the C14 Laves phase TaCo2(10-10) surface (4.1-Å-thick slab) was studied in r2SCAN meta-GGA, where its mean distance to the nearest neighbour equals 2.383 Å, its distance between the film's outermost nuclei equals 2.781 Å and its shortest distance between two atoms equals 2.287 Å. Within DFT (PBEsol), the (11-20) surface of CdZnO2 (space group P3m1) (8.4 Å film) is found to have a mean distance to the nearest neighbour of 1.976 Å, a distance between the film's outermost nuclei of 7.126 Å and a shortest distance between two atoms of 1.859 Å. Within DFT (PBE), Nb2O5 (space group C2/m, #12) (remark: doubtful) is found to have a mean distance to the nearest neighbour of 1.864 Å, a lattice constant a of 8.522 Å, a lattice constant c of 5.774 Å and a β of the conventional cell of 129.9 °. The (11-20) surface of Cd2SeTe (space group P3m1) (6.8 Å film) was studied in DFT (PBE), where its mean distance to the nearest neighbour equals 2.684 Å, its distance between the film's outermost nuclei equals 5.081 Å and its shortest distance between two atoms equals 2.608 Å.